DFT-r2SCAN gives Ga₂O₃ (C2/m) (β-Ga2O3 structure type with b < c < a and β = 104°, under (010) biaxial tension, equal in-plane strains, zero out-of-plane normal stress) a separation of the gallium–oxygen neighbours most extended by the load when biaxially strained by 0% of 2.016 angstrom, a separation of the gallium–oxygen neighbours most extended by the load when biaxially strained by 0.8% of 2.032 angstrom, a separation of the gallium–oxygen neighbours most extended by the load when biaxially strained by 2% of 2.057 angstrom, a separation of the gallium–oxygen neighbours most extended by the load when biaxially strained by 4% of 2.108 angstrom and a separation of the gallium–oxygen neighbours most extended by the load when biaxially strained by 6% of 2.171 angstrom.